Simulation summary

Formula & System & Theory & Remark & Result \\
\hline
otherwise H-terminated Si(110) & band of the Si-H stretch of SiH bonded to Ge and two Si (one mode per cell) beside the reacting site before the step PH3(g) → PH2* + H* (at two bonded surface atoms (bare Ge and bare Ge)), 1.3 nm² cell & rev-vdW-DF2 & - & mean bond distance of the stretching bonds 1.511 Å \\
a-SiO$_2$ surface at a coverage of 4.1 OH/nm² & band of the antisymmetric Si-O stretch of O bonded to two Si (one mode per cell) at the reacting site after the step O-H* + SiMe3(NEt2) → O-SiMe2(NEt2)* + CH4, 1.5 nm² cell & DFT-PBEsol & one small patch, and a learned potential made the glass; the product may have lower forms & mean bond distance of the stretching bonds 1.627 Å \\
β-Si$_3$N$_4$(0001) with surface densities of 6.0 nm⁻² for NH$_2$ and 6.0 nm⁻² for NH & band of the C-C stretch of CH bonded to two C and Ru (the lower in wavenumber of 2 such; one mode per cell) at the reacting site after the step N-H* + RuCp2 → N-Ru(C5H5)* + CpH, 1.5 nm² cell & rev-vdW-DF2 & the product may have lower forms & mean bond distance of the stretching bonds 1.439 Å \\
Ru(0001) with no preadsorbed species & band of the antisymmetric C-H stretch of CH3 bonded to Al (2 modes per cell) at the reacting site after the step AlMe2(OiPr) → AlMe(OiPr)* + Me*, 1.0 nm² cell & rev-vdW-DF2 & the product may have lower forms & mean bond distance of the stretching bonds 1.103 Å \\
Mo(110) with no preadsorbed species & band of the symmetric C-H stretch of CH3 bonded to three Mo (one mode per cell) at the reacting site after the step AlMe2(OiPr) → AlMe(OiPr)* + Me*, 1.1 nm² cell & r2SCAN+rVV10 & the product may have lower forms & mean bond distance of the stretching bonds 1.121 Å; bond-projected interatomic force constant in Cartesian coordinates 23.5 eV/Å² \\
a-InGaZnO$_4$ surface at a coverage of 6.9 OH/nm² & band of the C-C stretch of CH3 bonded to C (one mode per cell) at the reacting site before the step O-H* + O-ZnEt* → (O)2Zn* + C2H6 (earlier: ZnEt2 binds at O-H and loses Et as C2H6), 1.2 nm² cell & DFT-PBEsol & one small patch, and a learned potential made the glass & mean bond distance of the stretching bonds 1.527 Å \\
hydroxyl-terminated monoclinic HfO$_2$($\bar{1}$11) with 2.3 terminal and 2.3 bridged OH per nm² & band of the C-C stretch of CH2 bonded to C and Si (mixed with the rock of CH3 bonded to C; wag of CH2 bonded to C and Si; the higher in wavenumber of 2 such; one mode per cell) at the reacting site after the step O-H* + Si(nPr)Cl3 → O-Si(nPr)Cl2* + HCl, 1.3 nm² cell & r2SCAN+rVV10 & the product may have lower forms & mean bond distance of the stretching bonds 1.529 Å; bond-projected interatomic force constant in Cartesian coordinates 16.8 eV/Å²; contribution of the assigned motion to the band 38 % \\